{"compound": "Cu2Au4Ba3", "space_group": "C2/m, monoclinic", "method": "MACE-MPA-0 (machine-learned potential)", "formation energy from the elements [eV atom⁻¹]": -0.54}
{"compound": "Ga2S2Te", "space_group": "I41md", "method": "WC", "formation energy from the elements [eV atom⁻¹]": -0.56}
{"compound": "AlTa2", "space_group": "I4/mcm, tetragonal", "measured": "AlTa2 (P42/mnm): formation enthalpy -34.2 kJ/mol (298 K, Knudsen effusion mass spectrometry)", "method": "r²SCAN+SOC", "formation energy from the elements [eV atom⁻¹]": -0.21}
{"compound": "Nb3Si5C8", "space_group": "P3m1, trigonal", "method": "r²SCAN", "formation energy from the elements [eV atom⁻¹]": -0.04}
{"compound": "Al2Ir6B", "space_group": "Fm-3m, cubic", "method": "PET-OMAD-S (machine-learned potential)", "formation energy from the elements [eV atom⁻¹]": -0.40}
{"compound": "MgPb4S4Se", "space_group": "Imm2", "method": "LDA", "formation energy from the elements [eV atom⁻¹]": -0.81}
{"compound": "GaAl3Sb4O16", "space_group": "C2, monoclinic", "method": "SevenNet-l3i5 (machine-learned potential)", "formation energy from the elements [eV atom⁻¹]": -1.93}
{"compound": "GaNi2Sc4Ge4", "space_group": "C2/m, monoclinic", "method": "r²SCAN", "formation energy from the elements [eV atom⁻¹]": -0.82}
{"compound": "Hf6CN", "space_group": "P312, trigonal", "method": "PBEsol", "formation energy from the elements [eV atom⁻¹]": -0.76}
{"compound": "Ba2Cu3AuP8", "space_group": "C2", "method": "MACE-MPA-0 (machine-learned potential)", "formation energy from the elements [eV atom⁻¹]": -0.34}
{"compound": "Ta3SiGe5", "space_group": "C2, monoclinic", "method": "PET-OMat-S (machine-learned potential)", "formation energy from the elements [eV atom⁻¹]": -0.26}
{"compound": "V2NAs", "space_group": "P63/mmc, hexagonal", "method": "PET-OMat-S (machine-learned potential)", "formation energy from the elements [eV atom⁻¹]": -0.79}
{"compound": "RuVO3", "space_group": "P-1, triclinic", "method": "PBEsol", "formation energy from the elements [eV atom⁻¹]": -1.58}
{"compound": "ordered Hg0.25Zn0.75Te", "space_group": "Cm, monoclinic", "method": "r²SCAN", "formation energy from the elements [eV atom⁻¹]": -0.46}
{"compound": "Zr3Pt", "space_group": "Pm-3n", "method": "PBEsol", "formation energy from the elements [eV atom⁻¹]": -0.59}
{"compound": "HgTl2GeTe4", "space_group": "I-42m, tetragonal", "method": "HSE06", "remark": "doubtful: it includes the strain energy of another functional's geometry", "formation energy from the elements [eV atom⁻¹]": -0.26}
{"compound": "ordered ZrSe0.5S0.5", "space_group": "Pc, monoclinic", "method": "LDA", "remark": "doubtful: it includes the strain energy of another functional's geometry", "formation energy from the elements [eV atom⁻¹]": -1.74}
{"compound": "TaSiGe", "space_group": "P3112, trigonal", "method": "r²SCAN", "formation energy from the elements [eV atom⁻¹]": -0.30}
{"compound": "AgLaOSe", "space_group": "P4/nmm, tetragonal", "method": "vdW-DF2", "formation energy from the elements [eV atom⁻¹]": -2.19}
{"compound": "Mg3Y3ZnSi2", "space_group": "P-62m", "method": "r²SCAN", "formation energy from the elements [eV atom⁻¹]": -0.58}
{"compound": "VTl2ClF5", "space_group": "I4mm, tetragonal", "method": "PBEsol", "formation energy from the elements [eV atom⁻¹]": -2.15}
{"compound": "MoNiCu", "space_group": "P-6m2", "method": "LDA", "remark": "doubtful: it includes the strain energy of another functional's geometry", "formation energy from the elements [eV atom⁻¹]": 0.03}
{"compound": "fergusonite LuNbO4", "space_group": "C2/c", "method": "LAK", "remark": "doubtful: it includes the strain energy of another functional's geometry", "formation energy from the elements [eV atom⁻¹]": -3.40}
{"compound": "Y4TeSe2", "space_group": "R-3m", "method": "r²SCAN+D3(BJ)-ATM", "formation energy from the elements [eV atom⁻¹]": -1.62}